DFT results

## H-terminated Si(100)-(2×1) with one H per dimer atom, reaction Si-H* + Mn(iPr-amd)2 → Si-Mn(iPr-amd)* + HiPr-amd (ligand exchange on a hydrogen-ended surface; iPr-amd = N,N'-diisopropylacetamidinato), 1.18 nm² cell
r2SCAN+rVV10 results
product-state bond length of the newly formed Mn–Si bond: 2.49 angstrom